First-principles data

Task: estimate the r2SCAN result for LaCu3Ru4O12 (Im-3).
Answer: E$_{form}$ -1.4 eV/atom

Q: What does r2SCAN+rVV10 give for tetragonal BiAlSeCl$_4$ (I$\bar{4}$)?
A: The E$_{form}$ is -1.4 eV/atom.

Task: estimate the r2SCAN+U result for trigonal NiHfBr$_6$ (nickel hafnium bromide) (P$\bar{3}$1c).
Answer: E$_{form}$ -1.3 eV/atom

Q: What does LDA give for tetragonal TiOF (P4/mmm)?
A: The E$_{form}$ is -3.5 eV/atom.

Q: What does r2SCAN+rVV10 give for trigonal InSb$_4$Se$_7$ (P$\bar{3}$m1)?
A: The E$_{form}$ is -0.3 eV/atom.

Q: What does r2SCAN+U give for orthorhombic SrSCl (Immm)?
A: The E$_{form}$ is -2.2 eV/atom.

Task: estimate the r2SCAN+rVV10 result for rock-salt SnTe.
Answer: E$_{form}$ -0.3 eV/atom
In experiments on it, the formation enthalpy is -0.308 eV/atom.

Task: estimate the r2SCAN+rVV10 result for Cu2CdSnTe2S2 (Fmm2).
Answer: E$_{form}$ -0.3 eV/atom

Task: estimate the r2SCAN+rVV10 result for CuAl5Te8 (P-42m).
Answer: E$_{form}$ -0.5 eV/atom

Q: What does PBEsol give for RuSn4 (Ccce)?
A: The E$_{form}$ is -0.1 eV/atom.

Q: What does r2SCAN+U give for monoclinic Sr$_2$GdMoO$_6$ (strontium gadolinium molybdenum oxide) (P2$_1$/c)?
A: The E$_{form}$ is -3.0 eV/atom.

Q: What does r2SCAN give for monoclinic NaTc$_3$As$_2$ (sodium technetium arsenide) (C2/m)?
A: The E$_{form}$ is -0.3 eV/atom.

Task: estimate the r2SCAN+rVV10 result for tetragonal intermetallic NbAu$_3$ (P4/mmm).
Answer: E$_{form}$ -0.1 eV/atom

Task: estimate the HSEsol result for orthorhombic CuAuS (copper gold sulfide) (Cmme).
Answer: E$_{form}$ -0.2 eV/atom

Q: What does r2SCAN give for tetragonal ThOS (P4/nmm)?
A: The E$_{form}$ is -3.4 eV/atom.

Task: estimate the r2SCAN result for Lu3SbO7 (Cmcm).
Answer: E$_{form}$ -3.2 eV/atom

Task: estimate the r2SCAN result for cubic MgSc$_2$Te$_4$ (magnesium scandium telluride) (Fd$\bar{3}$m).
Answer: E$_{form}$ -1.3 eV/atom

Q: What does r2SCAN+rVV10 give for orthorhombic NOF (P2$_1$2$_1$2$_1$)?
A: The E$_{form}$ is -0.5 eV/atom.

Task: estimate the r2SCAN+rVV10 result for orthorhombic Ti$_3$ZnN (titanium zinc nitride) (Cmcm).
Answer: E$_{form}$ -1.0 eV/atom

Q: What does HSE06 give for orthorhombic Ag$_2$CdGeSe$_4$ (Pna2$_1$)?
A: The E$_{form}$ is -0.4 eV/atom.

Task: estimate the HSE06 result for Ag3ScCl6 (R-3).
Answer: E$_{form}$ -1.3 eV/atom

Task: estimate the r2SCAN result for KYO2 (R-3m).
Answer: E$_{form}$ -3.0 eV/atom

Task: estimate the r2SCAN+rVV10 result for tetragonal intermetallic WRu$_2$ (I4$_1$/amd).
Answer: E$_{form}$ 0.0 eV/atom

Q: What does r2SCANh give for monoclinic Ba$_2$Ge$_3$O$_8$ (C2/m)?
A: The E$_{form}$ is -2.2 eV/atom.